DFT results

In_{Sb} in Ga3 Hf3 Sb3 Ti7 [P6̄2m] (1 of 6 replaced) was studied in vdW-DF3-opt1, where its density of states within about 0.4 eV of the Fermi energy equals 0.779 states/eV per atom. Within DFT (r2SCAN), V_{Cd}⁰ (site 2 of 4) in Cd2 Hg1 Te3 [Cm] (36-atom simulation cell) is found to have an average outward movement of the atoms coordinating the defect site of -0.227 Å and a max. displacement of host atoms of 0.277 Å.